At the vdW-DF3-opt1 level, InGa3Al2P4As2 in Cm (remark: doubtful: it includes the strain energy of another functional's geometry) shows a ΔE<sub>mix</sub> vs. Cm Ga<sub>2</sub>AlP<sub>2</sub>As and Cm In<sub>2</sub>AlP<sub>2</sub>As of 10.01 meV per atom.